Calculated properties

ordered NaZnGe$_{0.5}$Sn$_{0.5}$ (P-6m2, No. 187); GGA-PBEsol; atomic volume 20.7 Å³/atom